Task: estimate the PBEsol+D3(BJ) result for SrLa2ZnO5 [I4/mcm, #140] (remark: doubtful: it includes the strain energy of another functional's geometry).
Answer: formation energy -3.0 eV/atom

Task: estimate the r2SCAN result for Hf3MoC4 [Cmmm, #65].
Answer: formation energy -0.8 eV/atom

Q: What does r2SCAN give for B2PN [R3m, #160]?
A: The formation energy is -0.3 eV/atom.

Task: estimate the LDA result for CdPbC4N4S4 [C2] (remark: doubtful: it includes the strain energy of another functional's geometry).
Answer: formation energy 0.1 eV/atom

Task: estimate the MACE-MPA-0 (machine-learned potential) result for Y2PtAl3 [R-3m, #166].
Answer: formation energy -0.8 eV/atom

Task: estimate the HSE06 result for Ca3Cd2P4 [C2/m].
Answer: formation energy -0.8 eV/atom

Task: estimate the PET-MAD-S 1.6 (machine-learned potential) result for C15 NaPt2 [Fd-3m, #227].
Answer: formation energy -0.4 eV/atom

Q: What does r2SCAN+rVV10 give for Au2Cu2SnIn [I4mm, #107]?
A: The formation energy is -0.1 eV/atom.

Task: estimate the PBEsol result for Mg2ZnNi [P4/mmm].
Answer: formation energy -0.1 eV/atom

Q: What does r2SCAN give for Nb2CuSn [P4/mmm]?
A: The formation energy is -0.1 eV/atom.

Q: What does PBEsol give for MgAgAlTe3 [Cm, #8]?
A: The formation energy is -0.5 eV/atom.

Q: What does MACE-MPA-0 (machine-learned potential) give for C4SiGe3 [R3m]?
A: The formation energy is 0.8 eV/atom.

Task: estimate the revTPSS result for MgScIrRh [F-43m] (remark: doubtful: it includes the strain energy of another functional's geometry).
Answer: formation energy -0.7 eV/atom

Task: estimate the LDA result for Zr4TiZn [P4/mmm, #123].
Answer: formation energy -0.1 eV/atom

Q: What does HSE06 give for HfZrAl [P6_3/mmc, #194]?
A: The formation energy is -0.3 eV/atom.

Task: estimate the PET-OMat-S+D3(BJ) (machine-learned potential) result for Sc3In3Ga2N8 [P2/m, #10].
Answer: formation energy -0.7 eV/atom

Task: estimate the r2SCAN result for CaPtMnSi2 [I-4m2, #119].
Answer: formation energy -0.8 eV/atom

Task: estimate the HSE06 result for Sr2Ir2GaSn [P4mm, #99] (remark: doubtful: it includes the strain energy of another functional's geometry).
Answer: formation energy -0.6 eV/atom

Task: estimate the SCAN result for SrAu2Ga [R-3m, #166].
Answer: formation energy -0.7 eV/atom

Q: What does HSE06 give for Rh5Ni [P4/mmm, #123]?
A: The formation energy is 0.1 eV/atom.

Task: estimate the WC result for Co4PtAl5 [P4/mmm] (remark: doubtful: it includes the strain energy of another functional's geometry).
Answer: formation energy -0.7 eV/atom

Task: estimate the WC result for Ba2HfSe4 [I4/mmm, #139].
Answer: formation energy -1.8 eV/atom

Q: What does r2SCAN give for Ca2Pt3Cu [R-3m]?
A: The formation energy is -0.9 eV/atom.

Task: estimate the r2SCAN result for Si3Ge5 [R3m, #160].
Answer: formation energy 0.0 eV/atom